DFT results

formula; space group; method; result
NiAgIn4; P4/mmm; PET-OMat-S (machine-learned potential); "elastic stiffness constant C44 27.38 GPa; VRH Poisson's ratio 0.292; polycrystalline longitudinal elastic wave velocity vl 3.361 km/s; speed of sound (shear waves, polycrystal) 1.820 km/s; Debye temperature (elastic) 214.2 K"
Al5P4Sb; I-4; GFN1-xTB (tight binding); "elastic stiffness constant C44 44.44 GPa; maximum zone-centre vibrational frequency of the computational cell 413.8 cm⁻¹; VRH Poisson's ratio 0.287; Vickers hardness (empirical model) 5.123 GPa; polycrystalline longitudinal elastic wave velocity vl 6.267 km/s; speed of sound (shear waves, polycrystal) 3.425 km/s"
Zr2TaIr; P42/mmc; PET-MAD-S 1.6 (machine-learned potential); "elastic stiffness constant C44 16.27 GPa; VRH Poisson's ratio 0.372; polycrystalline longitudinal elastic wave velocity vl 3.964 km/s; speed of sound (shear waves, polycrystal) 1.788 km/s; Debye temperature (elastic) 226.0 K"
BaIn2H2; P-3m1; PET-OMAD-S (machine-learned potential); "elastic stiffness constant C44 27.94 GPa; VRH Poisson's ratio 0.179; polycrystalline longitudinal elastic wave velocity vl 3.363 km/s; speed of sound (shear waves, polycrystal) 2.103 km/s; Debye temperature (elastic) 253.5 K"
CaYAu2Ge2; P-3m1; PET-OMat-S (machine-learned potential); "elastic stiffness constant C44 30.08 GPa; VRH Poisson's ratio 0.291; polycrystalline longitudinal elastic wave velocity vl 3.646 km/s; speed of sound (shear waves, polycrystal) 1.981 km/s; Debye temperature (elastic) 234.2 K"
KNaZn2As2; P-3m1; PET-OMAD-S+D3(BJ) (machine-learned potential); "elastic stiffness constant C44 21.09 GPa; VRH Poisson's ratio 0.205; polycrystalline longitudinal elastic wave velocity vl 4.308 km/s; speed of sound (shear waves, polycrystal) 2.623 km/s; Debye temperature (elastic) 308.1 K"
In4AlP2Sb3; R3m; PET-OMAD-S (machine-learned potential); "elastic stiffness constant C44 20.27 GPa; VRH Poisson's ratio 0.303; Vickers hardness (empirical model) 3.432 GPa; polycrystalline longitudinal elastic wave velocity vl 3.958 km/s; speed of sound (shear waves, polycrystal) 2.105 km/s; Debye temperature (elastic) 226.4 K"
Mg2NiAu; Fm-3m; DFT (PBEsol); "elastic stiffness constant C44 68.51 GPa; Drude plasma energy ħω_p averaged over directions 7.181 eV; directionally averaged resistivity–mean free path product 8.282 10⁻¹⁶ Ω m²; VRH Poisson's ratio 0.368"
CdHg6S7; R3m; SevenNet-0 (machine-learned potential); "elastic stiffness constant C44 6.90 GPa; VRH Poisson's ratio 0.412; polycrystalline longitudinal elastic wave velocity vl 2.901 km/s; speed of sound (shear waves, polycrystal) 1.121 km/s; Debye temperature (elastic) 126.2 K"
BaLu3; P4/mmm; PET-MAD-S 1.6 (machine-learned potential); "elastic stiffness constant C44 21.21 GPa; VRH Poisson's ratio 0.299; polycrystalline longitudinal elastic wave velocity vl 2.438 km/s; speed of sound (shear waves, polycrystal) 1.306 km/s; Debye temperature (elastic) 134.7 K"
In2AlP2As; P3m1; GFN1-xTB (tight binding); "elastic stiffness constant C44 18.56 GPa; VRH Poisson's ratio 0.348; Vickers hardness (empirical model) 3.261 GPa; polycrystalline longitudinal elastic wave velocity vl 4.574 km/s; speed of sound (shear waves, polycrystal) 2.205 km/s; Debye temperature (elastic) 254.0 K"
ZrTa3Cr8; P-4m2; PET-OMat-S (machine-learned potential); "elastic stiffness constant C44 84.25 GPa; VRH Poisson's ratio 0.348; polycrystalline longitudinal elastic wave velocity vl 5.661 km/s; speed of sound (shear waves, polycrystal) 2.735 km/s; Debye temperature (elastic) 378.5 K"